Relaxed structures from a DFT study of Mn on Ga's site next to interstitial F in GaN (P63mc)

They can include metastable forms, forms that only their symmetry keeps from distorting, and reference structures, such as a clean host or a free molecule. Many lattices were held, and may come from another functional. Learned potentials proposed many of the starting structures, and made any amorphous part.

A supercell with the defect (1 F, 77 Ga, 1 Mn and 78 N atoms, charge +2, net moment 1 μB), relaxed in HSE06:
157
Lattice="11.1438 -2.7574 5.1846 -1.592 -8.2721 10.3692 6.3679 -5.5148 -10.3692" pbc="T T T"
N 7.961 -6.424 -8.406
Ga 6.36 -7.353 -7.764
N 4.807 -4.577 -5.87
N 9.558 -7.366 -5.821
N 12.738 -7.358 -5.837
N 6.374 -7.349 -5.819
Ga 6.368 -9.191 -5.193
Ga 4.785 -6.432 -5.184
Ga 11.145 -6.438 -5.184
Ga 7.973 -6.479 -5.127
N 15.895 -9.231 -3.255
N 6.373 -3.674 -3.252
N 6.368 -9.191 -3.229
N 9.545 -9.198 -3.224
N 12.726 -9.197 -3.235
N 7.955 -6.452 -3.195
N 4.778 -6.427 -3.237
N 11.125 -6.436 -3.234
N 3.193 -3.675 -3.236
Ga 4.774 -10.104 -2.673
Ga 7.958 -10.109 -2.591
Ga 11.135 -10.116 -2.591
Ga 14.296 -10.143 -2.596
Ga 15.734 -7.459 -2.581
Ga 6.358 -7.354 -2.586
Ga 9.548 -7.363 -2.577
Ga 12.689 -7.364 -2.593
Ga 4.786 -4.59 -2.598
Ga 7.96 -4.597 -2.6
N 6.286 -12.853 -0.659
N 4.752 -10.187 -0.664
N 7.944 -10.118 -0.626
N 11.14 -10.108 -0.637
N 14.333 -10.1 -0.645
N 3.193 -7.367 -0.637
N 6.35 -7.374 -0.634
N 9.553 -7.361 -0.628
N 12.746 -7.353 -0.642
N 4.775 -4.596 -0.645
N 7.949 -4.604 -0.649
N 11.15 -4.607 -0.639
N 3.168 -1.828 -0.627
Mn 4.75 -11.961 -0.269
Ga 7.974 -11.931 0.026
Ga 11.143 -11.941 0
Ga 14.323 -11.94 -0.014
Ga 6.391 -9.184 0.025
Ga 9.558 -9.19 0.012
Ga 12.737 -9.19 0
Ga 4.773 -6.429 0.004
Ga 7.962 -6.436 -0.008
Ga 11.149 -6.44 0.004
Ga 14.334 -6.426 0.002
Ga 3.185 -3.682 -0.004
Ga 6.367 -3.677 -0.007
Ga 9.549 -3.695 -0.03
Ga 1.578 -0.943 0.015
N 4.26 -12.237 1.191
N 14.334 -11.94 1.946
N 1.586 -6.427 1.949
N 7.983 -6.416 1.944
N 3.183 -3.686 1.948
N 6.367 -3.678 1.946
N 9.556 -3.693 1.923
N 9.55 -14.707 1.957
N 8.032 -11.951 1.963
N 11.177 -11.938 1.951
N 3.196 -9.191 1.962
N 9.554 -9.194 1.963
N 12.742 -9.189 1.953
N 6.403 -9.131 1.962
N 4.777 -6.431 1.958
N 11.153 -6.437 1.955
Ga 9.631 -12.872 2.599
Ga 12.753 -12.866 2.58
Ga 7.973 -10.104 2.623
Ga 11.153 -10.103 2.596
Ga 14.33 -10.102 2.587
Ga 9.562 -7.351 2.592
Ga 12.744 -7.353 2.588
Ga 3.166 -7.309 2.601
Ga 6.404 -7.285 2.598
Ga 1.586 -4.591 2.592
Ga 4.779 -4.593 2.593
Ga 7.963 -4.586 2.575
Ga 11.143 -4.603 2.579
Ga 3.208 -1.876 2.599
Ga 6.367 -1.846 2.578
F 5.43 -11.574 2.727
Ga 6.682 -13.011 2.764
Ga 4.81 -9.769 2.763
N 14.309 -15.636 4.407
N 12.75 -12.869 4.542
N 11.149 -10.111 4.549
N 9.555 -7.351 4.546
N 12.74 -7.354 4.543
N 6.376 -7.338 4.549
N 1.59 -4.59 4.546
N 4.777 -4.597 4.545
N 7.959 -4.588 4.531
N 11.145 -4.593 4.542
N 6.438 -12.919 4.649
N 9.574 -12.87 4.551
N 1.6 -10.107 4.55
N 7.959 -10.113 4.567
N 4.766 -10.026 4.647
N 3.178 -7.341 4.55
Ga 12.715 -14.699 5.156
Ga 4.816 -11.926 5.161
Ga 8.007 -11.94 5.242
Ga 11.156 -11.944 5.19
Ga 14.308 -11.943 5.197
Ga 3.152 -9.158 5.242
Ga 6.399 -9.158 5.241
Ga 9.561 -9.187 5.19
Ga 12.737 -9.189 5.179
Ga 1.588 -6.423 5.18
Ga 4.777 -6.429 5.19
Ga 7.969 -6.427 5.183
Ga 11.148 -6.441 5.181
Ga 3.188 -3.687 5.19
Ga 6.364 -3.679 5.179
Ga 9.549 -3.698 5.155
N 12.686 -14.707 7.114
N 11.159 -11.952 7.141
N 9.558 -9.19 7.144
N 1.587 -6.431 7.145
N 4.769 -6.437 7.143
N 7.955 -6.446 7.134
N 11.146 -6.422 7.136
N 7.976 -11.945 7.173
N 3.168 -9.182 7.175
N 6.376 -9.188 7.172
Ga 0.001 -7.364 7.7
Ga 9.564 -12.875 7.783
Ga 12.736 -12.873 7.791
Ga 1.587 -10.115 7.787
Ga 4.772 -10.112 7.772
Ga 7.968 -10.106 7.793
Ga 11.145 -10.113 7.775
Ga 6.362 -7.35 7.782
Ga 9.554 -7.35 7.771
Ga 3.181 -7.347 7.788
N 4.763 -10.111 9.724
N 7.955 -10.113 9.742
N 11.147 -10.114 9.732
N 3.159 -7.349 9.741
N 6.36 -7.342 9.73
N 9.55 -7.347 9.727
Ga 6.352 -9.185 10.342
Ga 9.552 -9.19 10.333
Ga 11.14 -11.956 10.359
Ga 3.18 -9.194 10.37
N 11.143 -11.956 12.32
N 6.35 -9.181 12.295
N 9.551 -9.191 12.301
Ga 7.936 -10.124 12.831
